RPA@PBEsol//r²SCAN+rVV10 run on MeNH2 adsorbed on Si(100)-(2×1), with one H on each dimer atom, intact molecule, surface coverage 0.85 nm^-2 (remark: not checked against measurements) finished: binding energy to the surface (negative if bound) = -0.20 eV
r²SCAN+rVV10//rev-vdW-DF2 run on PH3 adsorbed on Ni/Si-terminated NiSi(010) (axes b < a < c) (remark: the same calculation in rev-vdW-DF2 missed its lab check) finished: ΔE_ads (negative for stable adsorption) = -1.16 eV
HSE06-D3//r²SCAN+rVV10 run on Al(OEt)3 adsorbed on α-cristobalite SiO2(101) with 4.9 single silanols per nm², intact molecule, surface coverage 0.61 nm^-2 (remark: the same calculation in r2SCAN+rVV10 missed its lab check; counts from the monomer, though the vapour can be largely dimers) finished: binding energy to the surface (negative if bound) = -2.14 eV
HSE06-D3//r²SCAN+rVV10 run on MeSH adsorbed on β-Si3N4(0001) with 6.0 NH2 and 6.0 NH per nm², intact molecule, surface coverage 0.67 nm^-2 (remark: not checked against measurements) finished: binding energy to the surface (negative if bound) = -0.39 eV
r²SCAN+rVV10 run on W(CO)6 on fluorinated monoclinic HfO2(001) with F_br at 7.6 nm⁻², intact molecule, surface coverage 0.95 nm^-2 (remark: not checked against measurements; one of several forms of this termination; the surface is metastable, as it has a lower form) finished: binding energy to the surface (negative if bound) = -1.01 eV
rev-vdW-DF2 run on HfCp(NMe2)3 adsorbed on TiN(111), with a full layer of O in the places of the next N, coverage 0.68 per nm², intact (remark: not checked against measurements; an idealized termination; a bond of the surface opens) finished: binding energy to the surface (negative if bound) = -1.73 eV
r²SCAN+rVV10 run on pyridine adsorbed on Mo(110), with half a layer of O in threefold hollows (2×1), intact molecule, surface coverage 0.89 nm^-2 (remark: not checked against measurements) finished: binding energy to the surface (negative if bound) = -1.30 eV
rev-vdW-DF2//r²SCAN+rVV10 run on MeNH2 adsorbed on hydroxylated α-Al2O3(0001), with 15.3 bridging OH per nm², coverage 0.73 per nm², intact (remark: not checked against measurements) finished: binding energy to the surface (negative if bound) = -0.54 eV
HSE06-D3//r²SCAN+rVV10 run on H2O adsorbed on Ge(111), with one H on each top Ge atom, coverage 0.80 per nm², intact (remark: not checked against measurements) finished: binding energy to the surface (negative if bound) = -0.11 eV
HSE06-D3//r²SCAN+rVV10 run on HfCp(NMe2)3 adsorbed on bare anatase TiO2(101), intact molecule, surface coverage 0.52 nm^-2 (remark: not checked against measurements; the gap nearly closes, so it's sensitive to the cell and method) finished: binding energy to the surface (negative if bound) = -1.78 eV
r²SCAN+rVV10//rev-vdW-DF2 run on Co(iPr-amd)2 adsorbed on Si-terminated CoSi2(111), iPr-amd: N,N'-diisopropylacetamidinate (remark: the same calculation in rev-vdW-DF2 missed its lab check; may be bound too weakly, as this method favours another spin) finished: ΔE_ads (negative for stable adsorption) = -2.73 eV, E_form using solid Co and CH4, NH3 and H2 gases as references = 13.85 eV
RPBE//rev-vdW-DF2 run on adsorbed CH3OH on Ru(0001) (cyclopentadienyl precoverage 1.9 nm⁻²), slab cell with a surface area of 1.59 nm² (remark: the same calculation in rev-vdW-DF2 missed its lab check on clean surfaces) finished: ΔE_ads (negative for stable adsorption) = 0.24 eV
vdW-DF2 run on atomic O adsorbed on Pt(111), with a quarter layer of O in fcc hollows (2×2), 0.94 adsorbates per nm² (remark: not checked against measurements) finished: binding energy to the surface (negative if bound) = -3.57 eV, adsorption energy using one-half the total energy of free O2 as the zero = -0.87 eV